First-principles data

Q: What does HSE06 + SOC give for conduction-band electrons in Sr2ZnWO6 (Fm-3m)?
A: The Seebeck coefficient at 900 K (doping 1e+18 per cm³) is -831 μV/K, the Seebeck coefficient at 900 K (doping 1e+19 per cm³) is -633 μV/K, the Seebeck coefficient at 900 K (doping 1e+20 per cm³) is -434 μV/K and the Seebeck coefficient at 900 K (doping 1e+21 per cm³) is -236 μV/K.

Task: estimate the HSE06 + SOC result for p-type conduction in KScF4 (C2/m) (remark: The holes are so heavy that they may hop rather than move in bands, which the calculation assumes).
Answer: Seebeck coefficient at 900 K (doping 1e+18 per cm³) 889 μV/K, Seebeck coefficient at 900 K (doping 1e+19 per cm³) 690 μV/K, Seebeck coefficient at 900 K (doping 1e+20 per cm³) 492 μV/K and Seebeck coefficient at 900 K (doping 1e+21 per cm³) 293 μV/K